Simulation summary

[r²SCAN molecular dynamics] Si0.5Ge0.5(100)-(2×1), with one H on each dimer atom, then modified (added HF: 2.4 per nm²), recoil ejection of F from the surface, kick along the outward normal to the F atom, which has 1 F-Si bond to the surface and is outermost, 1.22 nm² cell at 0 K (remark: not checked against measurements; may be off, as the trajectory didn't conserve energy well; from the kinematics of one elastic head-on hit from behind, so not a sputtering threshold): binary-collision lower limit on the He ion energy needed for the threshold recoil = 9.26 eV, binary-collision lower limit on the Ne ion energy needed for the threshold recoil = 5.33 eV, binary-collision lower limit on the Ar ion energy needed for the threshold recoil = 6.10 eV, binary-collision lower limit on the Kr ion energy needed for the threshold recoil = 8.84 eV, binary-collision lower limit on the Xe ion energy needed for the threshold recoil = 12.1 eV, critical electron-beam energy for recoil ejection = 44.2 keV
[r²SCAN molecular dynamics] initially clean Ru(0001) with 5.3 O atoms added per nm², recoil ejection of Ru from the surface, kick along the outward normal to the Ru atom, which has 9 Ru-Ru and 2 Ru-O bonds to the surface and lies 1.21 Å below the highest atom, 0.76 nm² cell at 0 K (remark: this method missed its lab check on differences between elements' cohesive energies; it probably has to squeeze past another atom; from the kinematics of one elastic head-on hit from behind, so not a sputtering threshold): binary-collision lower limit on the He ion energy needed for the threshold recoil = 74.4 eV, binary-collision lower limit on the Ne ion energy needed for the threshold recoil = 19.6 eV, binary-collision lower limit on the Ar ion energy needed for the threshold recoil = 13.4 eV, binary-collision lower limit on the Kr ion energy needed for the threshold recoil = 11.0 eV, binary-collision lower limit on the Xe ion energy needed for the threshold recoil = 11.1 eV, critical electron-beam energy for recoil ejection = 369 keV
[r²SCAN molecular dynamics] AlN(0001) with 3/4 ML OH and 1/4 ML H₂O on the Al top layer, recoil ejection of N from the surface, kick along the outward normal to the N atom, which has 4 N-Al bonds to the surface and lies 2.87 Å below the highest atom, 1.00 nm² cell at 0 K (remark: not checked against measurements; it passes close to another atom; from the kinematics of one elastic head-on hit from behind, so not a sputtering threshold): binary-collision lower limit on the He ion energy needed for the threshold recoil = 22.7 eV, binary-collision lower limit on the Ne ion energy needed for the threshold recoil = 16.2 eV, binary-collision lower limit on the Ar ion energy needed for the threshold recoil = 20.4 eV, binary-collision lower limit on the Kr ion energy needed for the threshold recoil = 31.9 eV, binary-collision lower limit on the Xe ion energy needed for the threshold recoil = 45.0 eV, critical electron-beam energy for recoil ejection = 91.8 keV
[r²SCAN molecular dynamics] initially clean Mo(110) with 10.7 H atoms added per nm², recoil ejection of H from the surface, kick along the outward normal to the H atom, which has 3 H-Mo bonds to the surface and is outermost, 0.84 nm² cell at 0 K (remark: this method missed its lab check on differences between elements' cohesive energies; from the kinematics of one elastic head-on hit from behind, so not a sputtering threshold): binary-collision lower limit on the He ion energy needed for the threshold recoil = 5.01 eV, binary-collision lower limit on the Ne ion energy needed for the threshold recoil = 17.8 eV, binary-collision lower limit on the Ar ion energy needed for the threshold recoil = 33.5 eV, binary-collision lower limit on the Kr ion energy needed for the threshold recoil = 68.5 eV, binary-collision lower limit on the Xe ion energy needed for the threshold recoil = 106 eV, critical electron-beam energy for recoil ejection = 1.48 keV
[r²SCAN molecular dynamics] initially bare Cu(111), then modified (added O: 1.5 per nm²), recoil ejection of Cu from the surface, kick along the outward normal to the Cu atom, which has 9 Cu-Cu and 1 Cu-O bonds to the surface and lies 1.09 Å below the highest atom, 0.66 nm² cell at 0 K (remark: this method missed its lab check on differences between elements' cohesive energies; it probably has to squeeze past another atom; from the kinematics of one elastic head-on hit from behind, so not a sputtering threshold): binary-collision lower limit on the He ion energy needed for the threshold recoil = 27.3 eV, binary-collision lower limit on the Ne ion energy needed for the threshold recoil = 8.31 eV, binary-collision lower limit on the Ar ion energy needed for the threshold recoil = 6.41 eV, binary-collision lower limit on the Kr ion energy needed for the threshold recoil = 6.20 eV, binary-collision lower limit on the Xe ion energy needed for the threshold recoil = 6.92 eV, critical electron-beam energy for recoil ejection = 153 keV
[r²SCAN molecular dynamics] pristine Ge(100) in the p(2×2) buckled-dimer reconstruction after an uptake of 3.1 HCl nm⁻², recoil ejection of H from the surface, kick along the outward normal to the H atom, which has 1 H-Ge bond to the surface and lies 0.52 Å below the highest atom, 1.28 nm² cell at 0 K (remark: this method missed its lab check on differences between elements' cohesive energies; from the kinematics of one elastic head-on hit from behind, so not a sputtering threshold): binary-collision lower limit on the He ion energy needed for the threshold recoil = 5.04 eV, binary-collision lower limit on the Ne ion energy needed for the threshold recoil = 17.9 eV, binary-collision lower limit on the Ar ion energy needed for the threshold recoil = 33.7 eV, binary-collision lower limit on the Kr ion energy needed for the threshold recoil = 68.9 eV, binary-collision lower limit on the Xe ion energy needed for the threshold recoil = 107 eV, critical electron-beam energy for recoil ejection = 1.49 keV